Calculated properties

Compound; Symmetry; System; Theory; Remark; Result
alpha-calcium fluoride; -; Pd interstitial defect; DFT-r2SCAN; "the spin is unsure; a lower state may be missing"; "unpaired electrons (charge +2) 2; unpaired electrons (charge +1) 1; unpaired electrons (charge 0) 0.0; unpaired electrons (charge -2) 0.0; local moment on the Pd atom (charge +2, in its PAW sphere) 1.48 μB; local moment on the Pd atom (charge +1, in its PAW sphere) 0.86 μB"
clausthalite (lead(II) selenide); -; C on the Pb site; r2SCAN+rVV10; -; unpaired electrons (charge +2) 0.0
Mg3CdTe4; P-43m; Na on Cd's site, an ordered alloy; r2SCAN+rVV10; -; "unpaired electrons (charge 0) 1; unpaired electrons (charge -1) 0.0"
wurtzite zinc(II) oxide; P6_3mc; C on the O site; DFT-r2SCAN; "the spin is unsure; a lower state may be missing"; unpaired electrons (charge +5) 1
YAG (yttrium aluminum garnet); Ia-3d; B interstitial defect; DFT-r2SCAN; "the spin is unsure; a lower state may be missing"; "unpaired electrons (charge -1) 0.0; unpaired electrons (charge -2) 1; unpaired electrons (charge -3) 0.0"
normal spinel magnesium aluminum oxide; -; P interstitial defect; DFT-r2SCAN; "the spin is unsure; a lower state may be missing; the guest may have taken a host atom's site"; "unpaired electrons (charge +5) 0.0; unpaired electrons (charge -3) 0.0"
HfZrO4; P21; Li on Hf's site, an ordered alloy; DFT-r2SCAN; -; "unpaired electrons (charge +1) 0.0; unpaired electrons (charge 0) 1; unpaired electrons (charge -1) 0.0; unpaired electrons (charge -3) 0.0; local moment on the Li atom (charge 0, in its PAW sphere) 0.00 μB"
B-niobium(V) oxide; -; vanadium on the Nb site; DFT-r2SCAN; -; "unpaired electrons (charge 0) 0.0; unpaired electrons (charge -1) 1; unpaired electrons (charge -2) 2; unpaired electrons (charge -3) 3; local moment on the V atom (charge -1, in its PAW sphere) 0.95 μB; local moment on the V atom (charge -2, in its PAW sphere) 1.62 μB"
galena (lead(II) sulfide); -; Ni interstitial defect; r2SCAN+rVV10; a lower state may be missing; "unpaired electrons (charge +2) 2; unpaired electrons (charge +1) 1; unpaired electrons (charge 0) 0.0; local moment on the Ni atom (charge +2, in its PAW sphere) 1.22 μB; local moment on the Ni atom (charge +1, in its PAW sphere) 0.77 μB"
Al4Sb3As; P-43m; interstitial O, an ordered alloy; r2SCAN+rVV10; "the spin is unsure; a lower state may be missing"; "unpaired electrons (charge +1) 1; unpaired electrons (charge 0) 0.0; unpaired electrons (charge -1) 1; unpaired electrons (charge -2) 0.0; local moment on the O atom (charge +1, in its PAW sphere) 0.02 μB; local moment on the O atom (charge -1, in its PAW sphere) 0.01 μB"
ordered In0.125Al0.875N; Cm; Sr on the Al site, ordered-alloy cell, site 2a, N coordination number 4, mean interatomic distance to these N atoms 1.91 Å; DFT-r2SCAN; the spin is unsure; "unpaired electrons (charge 0) 1; unpaired electrons (charge -1) 0.0"
ordered Mg0.25Zn0.75Se; P-43m; Sn on the Mg site, atomically ordered alloy; DFT-r2SCAN; -; "unpaired electrons (charge +2) 0.0; unpaired electrons (charge +1) 1; unpaired electrons (charge 0) 0.0; local moment on the Sn atom (charge +1, in its PAW sphere) 0.18 μB"